1. Hf-for-Al substitution at the (21-30) 180° domain wall of wurtzite-structure AlN, an IDB* with a kink every 2½ cells, whose step moves those kinks, at +2% biaxial strain across the polar axis, charge +1, one defect per 82 Å² of wall: LDA on r²SCAN+rVV10 geometries (remark: not checked against measurements; uncorrected for its images' field, which can attract the wall) barrier to the wall stepping through the defect in the more favorable direction 0.537 eV, barrier to the wall stepping through the defect in the less favourable direction 0.543 eV, overall barrier to wall passage through the defect, lower-barrier direction 0.900 eV, overall DW propagation barrier across the defect site (harder direction) 0.915 eV
2. Sm substituting for Hf at the 180° domain wall on (010) in ferroelectric orthorhombic (Pca2_1) Hf0.5Zr0.5O2, with the tetragonal pattern reversed and the polar layers in register, which is locally Pbca, cations ordered in planes that alternate along c, charge -1, defect at (0, 0, 0) of the non-polar parent's cell, one defect per 53 Å² of wall, wall moving with oxygen crossing the cation plane: r²SCAN+rVV10 (remark: not checked against measurements; uncorrected for its images' field, which can attract the wall) barrier to the wall stepping through the defect in the more favorable direction 0.788 eV, barrier to the wall stepping through the defect in the less favourable direction 0.853 eV, overall barrier to wall passage through the defect, lower-barrier direction 0.825 eV, overall DW propagation barrier across the defect site (harder direction) 0.882 eV
3. Sc-for-Al substitution at the (10-10) 180° domain wall of wurtzite-structure AlN, the zigzag inversion boundary IDB*, charge 0, one defect per 93 Å² of wall, wall moving held flat: r²SCAN on r²SCAN+rVV10 geometries (remark: not checked against measurements) barrier to the wall stepping through the defect in the more favorable direction 3.089 eV, barrier to the wall stepping through the defect in the less favourable direction 3.205 eV, overall barrier to wall passage through the defect, lower-barrier direction 3.184 eV, overall DW propagation barrier across the defect site (harder direction) 3.205 eV, energy barrier for moving the defect-free domain wall over the same wall area 3.110 eV
4. B-for-Al substitution at the (10-10) 180° domain wall of wurtzite-structure AlN, the zigzag inversion boundary IDB*, charge 0, one defect per 185 Å² of wall, wall moving held flat: PBEsol on r²SCAN+rVV10 geometries (remark: not checked against measurements) barrier to the wall stepping through the defect in the more favorable direction 5.293 eV, barrier to the wall stepping through the defect in the less favourable direction 5.345 eV, overall barrier to wall passage through the defect, lower-barrier direction 5.742 eV, overall DW propagation barrier across the defect site (harder direction) 5.742 eV, energy barrier for moving the defect-free domain wall over the same wall area 5.594 eV
5. wurtzite AlN with a nitrogen vacancy at a 180° domain wall on the (10-10) plane, the zigzag inversion boundary IDB*, charge +1, one defect per 185 Å² of wall, wall moving held flat: LDA on r²SCAN+rVV10 geometries (remark: not checked against measurements; uncorrected for its images' field, which can attract the wall) barrier to the wall stepping through the defect in the more favorable direction 5.080 eV, barrier to the wall stepping through the defect in the less favourable direction 5.315 eV, overall barrier to wall passage through the defect, lower-barrier direction 6.005 eV, overall DW propagation barrier across the defect site (harder direction) 6.016 eV
6. W substituting for Hf at the 180° domain wall on (010) in ferroelectric orthorhombic (Pca2_1) HfO2, with the tetragonal pattern kept and the polar layers in register, charge +2, defect at (0, 0, 0) of the non-polar parent's cell, one defect per 53 Å² of wall, wall moving with oxygen staying in its cation tetrahedron: HSE06 on r²SCAN+rVV10 geometries (remark: not checked against measurements; uncorrected for its images' field, which can attract the wall) barrier to the wall stepping through the defect in the more favorable direction 0.447 eV, barrier to the wall stepping through the defect in the less favourable direction 0.785 eV, overall barrier to wall passage through the defect, lower-barrier direction 0.966 eV, overall DW propagation barrier across the defect site (harder direction) 0.967 eV
7. Si in place of Zn at the 180° domain wall on (21-30) in wurtzite ZnO, an IDB* with a kink every 2½ cells, whose step moves those kinks, charge +2, one defect per 89 Å² of wall: r²SCAN on r²SCAN+rVV10 geometries (remark: not checked against measurements; uncorrected for its images' field, which can attract the wall) barrier to the wall stepping through the defect in the more favorable direction 0.897 eV, barrier to the wall stepping through the defect in the less favourable direction 0.907 eV, overall barrier to wall passage through the defect, lower-barrier direction 0.897 eV, overall DW propagation barrier across the defect site (harder direction) 1.021 eV
8. Sc_Al–O_N pair at the 180° (10-10) domain wall in wurtzite AlN, the zigzag inversion boundary IDB*, charge +1, defect at (0.333, 0.667, 0) and (0.667, 0.333, 0) of the non-polar parent's cell, one defect per 93 Å² of wall, wall moving held flat: LDA on r²SCAN+rVV10 geometries (remark: not checked against measurements; uncorrected for its images' field, which can attract the wall) barrier to the wall stepping through the defect in the more favorable direction 2.391 eV, barrier to the wall stepping through the defect in the less favourable direction 2.394 eV, overall barrier to wall passage through the defect, lower-barrier direction 3.091 eV, overall DW propagation barrier across the defect site (harder direction) 3.146 eV
9. Zr substituting for Hf at the 180° domain wall on (010) in ferroelectric orthorhombic (Pca2_1) HfO2, with the tetragonal pattern reversed and the polar layers in register, which is locally Pbca, charge 0, defect at (0, 0, 0) of the non-polar parent's cell, one defect per 53 Å² of wall, wall moving with oxygen staying in its cation tetrahedron: r²SCAN+rVV10 (remark: not checked against measurements) barrier to the wall stepping through the defect in the more favorable direction 2.111 eV, barrier to the wall stepping through the defect in the less favourable direction 2.117 eV, overall barrier to wall passage through the defect, lower-barrier direction 2.125 eV, overall DW propagation barrier across the defect site (harder direction) 2.126 eV, energy barrier for moving the defect-free domain wall over the same wall area 2.124 eV
10. Y in place of Hf paired with a vacancy of O at the 180° domain wall on (010) in polar orthorhombic (Pca21) HfO2, with the tetragonal pattern reversed and the polar layers in register, which is locally Pbca, charge +1, defect at (0, 0, 0) and (0.25, -0.25, 0.25) of the non-polar parent's cell, 3-fold O site, one defect per 53 Å² of wall, wall moving with oxygen crossing the cation plane: r²SCAN+rVV10 (remark: not checked against measurements; uncorrected for its images' field, which can attract the wall) barrier to the wall stepping through the defect in the more favorable direction 0.922 eV, barrier to the wall stepping through the defect in the less favourable direction 1.021 eV, overall barrier to wall passage through the defect, lower-barrier direction 0.994 eV, overall DW propagation barrier across the defect site (harder direction) 1.021 eV
11. tungsten substituting for titanium at the 180-degree domain wall on (100) in tetragonal PbTiO3, with a and b clamped to SrTiO3, charge +2, defect at (0.5, 0.5, 0.5) of the non-polar parent's cell, one defect per 65 Å² of wall, wall moving held flat: LDA on r²SCAN+rVV10 geometries (remark: not checked against measurements; uncorrected for its images' field, which can attract the wall; may not be converged with the cell's length) barrier to the wall stepping through the defect in the more favorable direction 0.413 eV, barrier to the wall stepping through the defect in the less favourable direction 0.414 eV, overall barrier to wall passage through the defect, lower-barrier direction 0.421 eV, overall DW propagation barrier across the defect site (harder direction) 0.422 eV
12. Mg-for-Al substitution at the (21-30) 180° domain wall of wurtzite-structure AlN, an IDB* with a kink every 2½ cells, whose step moves those kinks, at +2% biaxial strain across the polar axis, charge -1, one defect per 82 Å² of wall: LDA on r²SCAN+rVV10 geometries (remark: not checked against measurements; uncorrected for its images' field, which can attract the wall) barrier to the wall stepping through the defect in the more favorable direction 0.659 eV, barrier to the wall stepping through the defect in the less favourable direction 0.665 eV, overall barrier to wall passage through the defect, lower-barrier direction 0.886 eV, overall DW propagation barrier across the defect site (harder direction) 0.954 eV
13. V_O point defect at the 180° DW on (110) in o-HfO2 (Pca2_1), with the tetragonal pattern reversed and the polar layers in register, charge +2, defect at (0.25, 0.75, 0.25) of the non-polar parent's cell, 3-fold O site, one defect per 73 Å² of wall, wall moving with oxygen crossing the cation plane: r²SCAN+rVV10 (remark: not checked against measurements; depends on the cell's width; uncorrected for its images' field, which can attract the wall) barrier to the wall stepping through the defect in the more favorable direction 0.266 eV, barrier to the wall stepping through the defect in the less favourable direction 1.260 eV, overall barrier to wall passage through the defect, lower-barrier direction 1.198 eV, overall DW propagation barrier across the defect site (harder direction) 1.260 eV
14. Si substituting for Hf at the 180° domain wall on (010) in ferroelectric orthorhombic (Pca2_1) Hf0.5Zr0.5O2, with the tetragonal pattern kept and the polar layers in register, cations ordered in planes that alternate along c, charge 0, defect at (0, 0, 0) of the non-polar parent's cell, one defect per 53 Å² of wall, wall moving with oxygen staying in its cation tetrahedron: r²SCAN on r²SCAN+rVV10 geometries (remark: not checked against measurements; the defect partly reverses its neighbours) barrier to the wall stepping through the defect in the more favorable direction 0.037 eV, barrier to the wall stepping through the defect in the less favourable direction 0.491 eV, overall barrier to wall passage through the defect, lower-barrier direction 1.045 eV, overall DW propagation barrier across the defect site (harder direction) 1.046 eV
15. W substituting for Zr at the 180° domain wall on (010) in ferroelectric orthorhombic (Pca2_1) ZrO2, with the tetragonal pattern reversed and the polar layers in register, which is locally Pbca, charge +2, defect at (0, 0, 0) of the non-polar parent's cell, one defect per 54 Å² of wall, wall moving with oxygen crossing the cation plane: LDA on r²SCAN+rVV10 geometries (remark: not checked against measurements; uncorrected for its images' field, which can attract the wall) barrier to the wall stepping through the defect in the more favorable direction 0.909 eV, barrier to the wall stepping through the defect in the less favourable direction 0.926 eV, overall barrier to wall passage through the defect, lower-barrier direction 0.972 eV, overall DW propagation barrier across the defect site (harder direction) 0.974 eV
16. O-for-N substitution at the (10-10) 180° domain wall of wurtzite-structure AlN, the zigzag inversion boundary IDB*, at +4% biaxial strain across the polar axis, charge +1, one defect per 94 Å² of wall, wall moving held flat: r²SCAN on r²SCAN+rVV10 geometries (remark: not checked against measurements; uncorrected for its images' field, which can attract the wall) barrier to the wall stepping through the defect in the more favorable direction 1.906 eV, barrier to the wall stepping through the defect in the less favourable direction 2.055 eV, overall barrier to wall passage through the defect, lower-barrier direction 2.141 eV, overall DW propagation barrier across the defect site (harder direction) 2.146 eV